[MACE-MPA-0 (machine-learned potential)] luzonite Al₀.₂₅Ga₀.₇₅As: volume per atom = 23.6 A^3/atom
[PET-OMat-S (machine-learned potential)] orthorhombic Ag₅AuIn₂ (space group C222): volume per atom = 19.0 A^3/atom